DFT results

formula  system  functional  remark  ionization potential [eV]
TiSSe  2D sheet, using the HfSSe cell parameters  HSE06 hybrid DFT  doubtful  6.08
boron nitride  2D sheet  r2SCAN meta-GGA  -  6.03
gallium(II) sulfide  2D sheet  SCAN  -  6.46
ordered GeS1.5Se0.5  2D sheet, using the Sn2S3Se cell parameters  GGA-PBEsol  doubtful  6.44
lead selenide  2D sheet, under an in-plane biaxial strain of +2.4%  GGA-PBE  -  4.61
WSeTe  2D sheet  HSE06 hybrid DFT  -  5.18
WAsBr  sheet  HSE06@PBE  doubtful  6.09
vanadium pentoxide  2D sheet  DFT-LDA  -  9.10
BaIn2Te4  sheet  DFT-LDA  -  5.79
CdCoBr4  2D sheet, under an in-plane biaxial strain of +1%  r2SCAN meta-GGA  -  6.95
Sn3V2O8  2D sheet, under an in-plane biaxial strain of +1.2%  HSEsol  -  6.34
GeBiInTe4  sheet, -1.2% uniaxial strain along a shortest lattice vector  PW91  doubtful: the cells may differ in a second way, such as a distortion that only some of them made, so their differences needn't come from the stated change  5.01
copper(II) fluoride  2D sheet, using the AgF2 cell parameters  HSE06 hybrid DFT  doubtful: this k-mesh is coarse for a metal  9.32
BiSbSe3  2D sheet  r2SCAN meta-GGA  doubtful  5.85
Pt4Se3S3Te2  sheet  PBE+D3(BJ)  doubtful  4.84
PTeAsSe2  2D sheet, +1.5% in-plane uniaxial strain perpendicular to the shortest lattice vector  LAK  doubtful: the k-points may have missed a band edge, or a crossing of bands  4.65